{"compound": "Hg2 Mg1 S3", "space_group": "Cmc2₁", "method": "DFT-PBEsol", "remark": "without LO-TO splitting", "top zone-centre optical mode [cm^-1]": 342}
{"compound": "Al2 Ba2 Zn1", "space_group": "Immm", "system": "(010) slab, d_slab = 13.7 Å", "method": "vdW-DF", "density of electronic states g(E) within roughly 0.2 eV on either side of the Fermi level [states/eV per atom]": 0.759}
{"compound": "BaLaPd2Sb2", "space_group": "P-3m1", "system": "neutral Pd vacancy, 24-atom cell, from the pure elements", "method": "PET-OMat-S (machine-learned potential)", "E_form [eV]": 1.16}
{"compound": "Al2 Mg2 Se3 Te2", "space_group": "P-3m1", "system": "neutral xenon at an interstitial site, 63-atom supercell, elemental reference states", "method": "optB88-vdW", "remark": "doubtful: it includes the strain energy of another functional's geometry", "E_form [eV]": 3.72}
{"compound": "Ni2 Pd1 Zn3", "space_group": "P4/mmm", "system": "(110) slab, d_slab = 7.8 Å", "method": "DFT-HSE06", "remark": "doubtful", "density of electronic states g(E) within roughly 0.2 eV on either side of the Fermi level [states/eV per atom]": 0.385}
{"compound": "Ge2 La1 Rh1", "space_group": "Cmcm", "system": "(001) slab, d_slab = 4.3 Å", "method": "DFT-PBEsol", "work function [eV]": 4.05}
{"compound": "delafossite AgInO₂", "system": "rhenium incorporated on the silver sublattice, 1/7 substitution", "method": "AM05", "net spin magnetic moment per cell [Bohr magnetons]": 4.073, "maximum local spin moment [Bohr magnetons]": 3.267}
{"compound": "Al1 In1 O3", "space_group": "R3c", "system": "(11-20) slab, d_slab = 7.7 Å", "method": "DFT-HSE06", "EA [eV]": 4.08}